Computed values

GGA-PBEsol predicts that Ca$_{\mathrm{Mg}}$ (4-fold site) in β′-Mg$_9$Si$_5$ (1/18 substitution) has an energy of substitution of -0.57 eV.
LDA predicts that La$_2$YCu$_3$O$_6$(110) surface (C2/m) (7.2-Å-thick slab) has a valence band maximum below the vacuum level of 4.37 eV.